- Ta-Mo compound Ta3Mo4 (#166): PBEsol stiffness matrix element C33 352.9 GPa, stiffness matrix element C44 126.7 GPa, Poisson's ratio from the Hill-averaged bulk and shear moduli 0.313, longitudinal wave speed c_L in a polycrystal 5.394 km/s, transverse sound velocity v_t of the polycrystalline aggregate 2.813 km/s, Θ_D (elastic) 370.3 K
- Zr3TiBi2As2 (zirconium titanium bismuth arsenide) (#156): PBEsol stiffness matrix element C33 168.3 GPa, stiffness matrix element C44 103.1 GPa, Poisson's ratio from the Hill-averaged bulk and shear moduli 0.272, longitudinal wave speed c_L in a polycrystal 4.684 km/s, transverse sound velocity v_t of the polycrystalline aggregate 2.623 km/s, Θ_D (elastic) 312.0 K
- V-Mo-Pd compound V3Mo2Pd (#123): PBEsol stiffness matrix element C33 372.9 GPa, stiffness matrix element C44 45.48 GPa, Drude plasma energy ħω_p averaged over directions 4.021 eV, ω_p (basal plane) 4.026 eV, intraband plasma energy for polarisation parallel to the c axis 4.009 eV, (ρλ)_avg over directions 10.88 10⁻¹⁶ Ω m²
- LaAuMgSb2 (lanthanum gold magnesium antimonide) (#156): HSE06 stiffness matrix element C33 68.18 GPa, stiffness matrix element C44 12.24 GPa, Poisson's ratio from the Hill-averaged bulk and shear moduli 0.312, longitudinal wave speed c_L in a polycrystal 3.520 km/s, transverse sound velocity v_t of the polycrystalline aggregate 1.840 km/s, Θ_D (elastic) 197.5 K
- HfTiS3Se (Cm): rVV10 (remark: doubtful: it relaxed to a cell whose proportions differ from the given one's by over 8%) stiffness matrix element C33 44.26 GPa, stiffness matrix element C44 10.70 GPa, Poisson's ratio from the Hill-averaged bulk and shear moduli 0.240
- Ru-Ni compound Ru5Ni (#123): PBEsol stiffness matrix element C33 438.0 GPa, stiffness matrix element C44 230.9 GPa, Poisson's ratio from the Hill-averaged bulk and shear moduli 0.265, longitudinal wave speed c_L in a polycrystal 6.753 km/s, transverse sound velocity v_t of the polycrystalline aggregate 3.821 km/s, Θ_D (elastic) 539.0 K
- Mg6Ir2Au (P-3m1): PBEsol stiffness matrix element C33 165.8 GPa, stiffness matrix element C44 12.45 GPa, Poisson's ratio from the Hill-averaged bulk and shear moduli 0.390, longitudinal wave speed c_L in a polycrystal 3.788 km/s, transverse sound velocity v_t of the polycrystalline aggregate 1.606 km/s, Θ_D (elastic) 211.1 K
- As1 Cs2 Mg2 P1 (#99): PBEsol stiffness matrix element C33 23.82 GPa, stiffness matrix element C44 14.03 GPa, Poisson's ratio from the Hill-averaged bulk and shear moduli 0.186, longitudinal wave speed c_L in a polycrystal 3.370 km/s, transverse sound velocity v_t of the polycrystalline aggregate 2.094 km/s, Θ_D (elastic) 223.7 K
- Sc-Ru-Pd compound Sc2RuPd (#123): PBEsol stiffness matrix element C33 227.8 GPa, stiffness matrix element C44 54.89 GPa, Poisson's ratio from the Hill-averaged bulk and shear moduli 0.307, longitudinal wave speed c_L in a polycrystal 5.491 km/s, transverse sound velocity v_t of the polycrystalline aggregate 2.897 km/s, Θ_D (elastic) 378.4 K
- BaLaO (barium lanthanum oxide) (#129): PBEsol (remark: doubtful: it relaxed to a cell whose proportions differ from the given one's by over 8%) stiffness matrix element C33 13.98 GPa, stiffness matrix element C44 5.36 GPa, Poisson's ratio from the Hill-averaged bulk and shear moduli 0.214, longitudinal wave speed c_L in a polycrystal 2.540 km/s, transverse sound velocity v_t of the polycrystalline aggregate 1.532 km/s, Θ_D (elastic) 151.9 K
- TaWMoP3 (R3): PBEsol stiffness matrix element C33 487.2 GPa, stiffness matrix element C44 199.5 GPa, Drude plasma energy ħω_p averaged over directions 4.962 eV, ω_p (basal plane) 4.338 eV, intraband plasma energy for polarisation parallel to the c axis 6.019 eV, (ρλ)_avg over directions 10.98 10⁻¹⁶ Ω m²
- Ti-Cu compound Ti3Cu (#123): r2SCAN stiffness matrix element C33 168.8 GPa, stiffness matrix element C44 75.77 GPa, Poisson's ratio from the Hill-averaged bulk and shear moduli 0.313, longitudinal wave speed c_L in a polycrystal 6.007 km/s, transverse sound velocity v_t of the polycrystalline aggregate 3.133 km/s, Θ_D (elastic) 416.5 K
- Ca-Ag compound Ca3Ag (#187): HSE06 stiffness matrix element C33 43.11 GPa, stiffness matrix element C44 9.52 GPa, Poisson's ratio from the Hill-averaged bulk and shear moduli 0.345, longitudinal wave speed c_L in a polycrystal 3.377 km/s, transverse sound velocity v_t of the polycrystalline aggregate 1.642 km/s, Θ_D (elastic) 164.6 K
- Ba2ZrTiN4 (barium zirconium titanium nitride) (#82): optB88-vdW stiffness matrix element C33 85.05 GPa, stiffness matrix element C44 31.81 GPa, Poisson's ratio from the Hill-averaged bulk and shear moduli 0.359, longitudinal wave speed c_L in a polycrystal 4.933 km/s, transverse sound velocity v_t of the polycrystalline aggregate 2.315 km/s, Θ_D (elastic) 292.5 K
- B3 C1 Ni8 (#89): r2SCAN stiffness matrix element C33 367.5 GPa, stiffness matrix element C44 60.75 GPa, Poisson's ratio from the Hill-averaged bulk and shear moduli 0.352, longitudinal wave speed c_L in a polycrystal 6.869 km/s, transverse sound velocity v_t of the polycrystalline aggregate 3.278 km/s, Θ_D (elastic) 537.9 K
- C1 Ge3 (#164): HSE12s stiffness matrix element C33 283.0 GPa, stiffness matrix element C44 64.65 GPa, Poisson's ratio from the Hill-averaged bulk and shear moduli 0.227, empirically estimated Vickers hardness 10.33 GPa, longitudinal wave speed c_L in a polycrystal 5.871 km/s, transverse sound velocity v_t of the polycrystalline aggregate 3.488 km/s
- Cd1 S2 Te1 Zn2 (#156): LDA stiffness matrix element C33 117.0 GPa, stiffness matrix element C44 21.76 GPa, Poisson's ratio from the Hill-averaged bulk and shear moduli 0.328, longitudinal wave speed c_L in a polycrystal 4.388 km/s, transverse sound velocity v_t of the polycrystalline aggregate 2.220 km/s, Θ_D (elastic) 258.9 K
- CaNiRuSi2 (calcium nickel ruthenium silicide) (#119): PBEsol stiffness matrix element C33 196.0 GPa, stiffness matrix element C44 81.53 GPa, Poisson's ratio from the Hill-averaged bulk and shear moduli 0.242, longitudinal wave speed c_L in a polycrystal 6.553 km/s, transverse sound velocity v_t of the polycrystalline aggregate 3.824 km/s, Θ_D (elastic) 505.1 K
- As1 Ga4 N1 P1 Sb1 (#82): PBEsol stiffness matrix element C33 122.9 GPa, stiffness matrix element C44 66.52 GPa, Poisson's ratio from the Hill-averaged bulk and shear moduli 0.258, empirically estimated Vickers hardness 7.450 GPa, longitudinal wave speed c_L in a polycrystal 5.241 km/s, transverse sound velocity v_t of the polycrystalline aggregate 2.994 km/s
- YScAg2Ge2 (P3m1): HSE06 stiffness matrix element C33 135.8 GPa, stiffness matrix element C44 56.83 GPa, Poisson's ratio from the Hill-averaged bulk and shear moduli 0.262, longitudinal wave speed c_L in a polycrystal 4.807 km/s, transverse sound velocity v_t of the polycrystalline aggregate 2.731 km/s, Θ_D (elastic) 333.3 K
- Ti-Zn-In-Ga compound Ti2Zn2InGa (#187): PBEsol stiffness matrix element C33 197.5 GPa, stiffness matrix element C44 82.05 GPa, Drude plasma energy ħω_p averaged over directions 1.720 eV, ω_p (basal plane) 1.603 eV, intraband plasma energy for polarisation parallel to the c axis 1.933 eV, (ρλ)_avg over directions 54.03 10⁻¹⁶ Ω m²
- HfZr4VN6 (hafnium zirconium vanadium nitride) (#156): PBEsol (remark: not the ground state; doubtful) stiffness matrix element C33 443.1 GPa, stiffness matrix element C44 203.4 GPa, Poisson's ratio from the Hill-averaged bulk and shear moduli 0.257, longitudinal wave speed c_L in a polycrystal 7.636 km/s, transverse sound velocity v_t of the polycrystalline aggregate 4.367 km/s, Θ_D (elastic) 646.3 K
- CsIrO2 (cesium iridium oxide) (#164): HSE06 stiffness matrix element C33 240.3 GPa, stiffness matrix element C44 17.02 GPa, Poisson's ratio from the Hill-averaged bulk and shear moduli 0.306
- Ti-Ir-Pd-Al compound Ti3Ir2PdAl3 (#189): HSE06 stiffness matrix element C33 279.8 GPa, stiffness matrix element C44 107.8 GPa, Poisson's ratio from the Hill-averaged bulk and shear moduli 0.280, longitudinal wave speed c_L in a polycrystal 6.016 km/s, transverse sound velocity v_t of the polycrystalline aggregate 3.327 km/s, Θ_D (elastic) 446.1 K
- As1 Cd1 Se3 (#148): rVV10 stiffness matrix element C33 34.44 GPa, stiffness matrix element C44 9.08 GPa, Poisson's ratio from the Hill-averaged bulk and shear moduli 0.300
- Nb-V-Zn compound Nb6VZn (#139): PBEsol stiffness matrix element C33 248.0 GPa, stiffness matrix element C44 28.08 GPa, Poisson's ratio from the Hill-averaged bulk and shear moduli 0.396, longitudinal wave speed c_L in a polycrystal 5.199 km/s, transverse sound velocity v_t of the polycrystalline aggregate 2.160 km/s, Θ_D (elastic) 285.3 K
- AgIn4AlSe8 (silver indium aluminum selenide) (#111): PBEsol stiffness matrix element C33 36.82 GPa, stiffness matrix element C44 18.40 GPa, Poisson's ratio from the Hill-averaged bulk and shear moduli 0.283, longitudinal wave speed c_L in a polycrystal 3.064 km/s, transverse sound velocity v_t of the polycrystalline aggregate 1.686 km/s, Θ_D (elastic) 185.9 K
- TlCdInBr6 (thallium cadmium indium bromide) (#149): PBEsol stiffness matrix element C33 15.87 GPa, stiffness matrix element C44 7.76 GPa, Poisson's ratio from the Hill-averaged bulk and shear moduli 0.340, longitudinal wave speed c_L in a polycrystal 2.295 km/s, transverse sound velocity v_t of the polycrystalline aggregate 1.130 km/s, Θ_D (elastic) 117.0 K
- AgCu6Ge (silver copper germanide) (#187): PBEsol stiffness matrix element C33 245.6 GPa, stiffness matrix element C44 38.55 GPa, Poisson's ratio from the Hill-averaged bulk and shear moduli 0.360, longitudinal wave speed c_L in a polycrystal 4.766 km/s, transverse sound velocity v_t of the polycrystalline aggregate 2.228 km/s, Θ_D (elastic) 322.2 K
- Mg-Pd-Sn compound Mg5PdSn (#123): PBEsol stiffness matrix element C33 81.27 GPa, stiffness matrix element C44 38.06 GPa, Poisson's ratio from the Hill-averaged bulk and shear moduli 0.251, longitudinal wave speed c_L in a polycrystal 4.990 km/s, transverse sound velocity v_t of the polycrystalline aggregate 2.876 km/s, Θ_D (elastic) 344.9 K
- Br2 Cl4 Rb2 Ti1 (#139): PBEsol stiffness matrix element C33 18.48 GPa, stiffness matrix element C44 8.62 GPa, Poisson's ratio from the Hill-averaged bulk and shear moduli 0.275, longitudinal wave speed c_L in a polycrystal 2.562 km/s, transverse sound velocity v_t of the polycrystalline aggregate 1.428 km/s, Θ_D (elastic) 154.9 K
- Cu3Mn (R-3m): PBEsol (remark: not the ground state) stiffness matrix element C33 242.1 GPa, stiffness matrix element C44 34.68 GPa, largest on-site spin moment 3.167 μ_B